lone Zr ad-atom on Cu(100)
functional: PBEsol
remark: the same calculation in r2SCAN+rVV10 missed its lab check on metal adatoms
ΔE<sub>ads</sub> from the free atom (negative = exothermic): -5.120 eV

4H-silicon carbide, vanadium at the silicon position neighboring a vacancy on the carbon sublattice, on h-site C and h-site Si, spin moment 1 μB for charge +2 and 2 μB for charge +1, metastable state at charge +2
functional: HSE06
(1+/2+) level relative to the valence band maximum: 0.15 eV
(1+/2+) level's depth below the conduction band minimum: 2.99 eV